At the r2SCAN level, the (001) surface plane of HgTe4Zn3 in I-42m, no. 121 shows a surface energy of 0.4 J/m².
According to r2SCAN, silver tantalate in Pm-3m, no. 221 has a magnetic moment of 0.0 μB per atom.
At the r2SCAN+rVV10 level, AuKS2 in P4/mbm, no. 127 shows a formation energy of -0.7 eV per atom.
At the r2SCAN+rVV10 level, the (114) surface plane of CdMgP4Sn2 in I-4, no. 82 shows a surface energy of 1.0 J/m².
At the r2SCAN level, N2ScTi2 in Immm, no. 71 shows a bulk modulus of 181 GPa.
At the r2SCAN level, Ho2Pt5Si2 in P4/mmm, no. 123 shows a volume of 17 Å³ per atom.
At the HSEsol level, Ag2CuSbTe4 in I-42m, no. 121 shows a formation energy of -0.1 eV per atom.
According to r2SCAN0, Ba3Y4O9 in R32 has a magnetic moment of 0.0 μB per atom.